Simulation summary

Q: What does DFT-LDA give for Cu2CdSnSeTe3 in Cm?
A: The mean atomic volume is 28 Å3/atom.

Task: estimate the r2SCAN meta-GGA result for monoclinic SnPb$_2$SiO$_8$ in C2/m.
Answer: formation enthalpy -1.5 eV atom⁻¹

Q: What does DFT (PBEsol) give for tetragonal Ge$_5$Sn$_3$ in P$\bar{4}$m2?
A: The formation enthalpy is 0.1 eV atom⁻¹.

Q: What does DFT (PBEsol) give for Li2Zn3Al in R-3m?
A: The mean atomic volume is 16 Å3/atom.

Task: estimate the DFT-LDA result for trigonal SrOsRuO$_6$ in P312.
Answer: mean atomic volume 13 Å3/atom

Q: What does DFT (PBEsol) give for rhombohedral SnIrF$_6$ in R$\bar{3}$ (remark: without LO-TO splitting)?
A: The highest phonon wavenumber at q = 0 (without LO–TO splitting) is 508 cm⁻¹.

Task: estimate the DFT-LDA result for zinc-blende AlAs in F-43m (at 6 GPa).
Answer: ν (Hill average) 0.320, polycrystalline longitudinal elastic wave velocity v$_l$ 6.184 km s⁻¹, S-wave velocity of the polycrystalline material 3.182 km s⁻¹ and Debye temperature (elastic) 385.2 K
In the lab, AlAs (F-43m) at ambient pressure shows a longitudinal speed of sound of 5.7 km/s (approximate, derived from GaAs/AlAs superlattice line frequencies with elastic model, along growth axis, Raman folded acoustic phonons). In the lab, AlAs (sphalerite, F-43m) at ambient pressure shows a Debye temperature of 417 K. In the lab, AlAs (zincblende, F-43m) at ambient pressure shows a Poisson's ratio of 0.3.

Task: estimate the DFT (PBEsol) result for orthorhombic FrPdSe$_2$ in Cmcm (remark: without LO-TO splitting).
Answer: highest phonon wavenumber at q = 0 (without LO–TO splitting) 273 cm⁻¹

Task: estimate the PBEsol+DMFT result for tetragonal Fe$_2$Ni$_3$Au in P4/mmm.
Answer: maximum dynamically screened moment of a d shell in the paramagnetic state 2.327 Bohr magnetons and largest instantaneous d-electron local moment 2.634 Bohr magnetons

Task: estimate the rVV10 result for rhombohedral TiAs$_2$S$_6$ in R3 (+1.5% (0001) biaxial strain, out-of-plane dimension fixed).
Answer: energy relative to the unstrained structure 2.495 meV per atom and mean in-plane stress (negative in compression) 1.073 GPa

Task: estimate the r2SCAN meta-GGA result for ZnCdSSe in Cm (+1% biaxial strain in the (001) plane, other dimensions held).
Answer: minimum optical phonon frequency ω$_{min}$ at the Γ point (imaginary modes negative) 43.47 cm⁻¹, orientationally averaged electronic relative permittivity ε$_r$,∞ 5.903 and directionally averaged long-wavelength refractive index 2.430

Q: What does DFT (PBEsol) give for CsRbLiSb in P21/m?
A: The formation enthalpy is -0.5 eV atom⁻¹.

Task: estimate the r2SCAN meta-GGA result for monoclinic ScHfZr$_3$ in Cm (remark: without LO-TO splitting).
Answer: highest phonon wavenumber at q = 0 (without LO–TO splitting) 200 cm⁻¹

Q: What does AM05 give for rhombohedral MgLu$_2$GeO$_6$ in R$\bar{3}$?
A: The direction-averaged hole mass m$_h$ (harmonic mean) is 1.973 m_0.

Task: estimate the DFT (PBEsol) result for IrAu3 in I4/mmm (on the lattice of IrPt3).
Answer: near-Fermi-level density of states (DOS, window half-width ≈ 0.2 eV) 0.967 states/eV per atom, ⟨v$_F$⟩ 3.237 10⁵ m/s, orientationally averaged unscreened plasma frequency 5.363 eV, intraband plasma frequency ω$_p$ (E ∥ ab) 5.663 eV, ħω_p,c 4.705 eV and direction-averaged ρλ 8.557 10⁻¹⁶ Ω m²

Task: estimate the HSE06 hybrid DFT result for tetragonal LaAu$_5$Zn in I$\bar{4}$m2.
Answer: calculated bandgap energy 0.0 eV